r2SCAN+rVV10 run on Na2SVO4F3 (space group P-1), neutral V vacancy (site 1 of 2), 44-atom cell finished: net spin magnetic moment per cell = 3 Bohr magnetons, max. atomic spin moment ms = 0.845 Bohr magnetons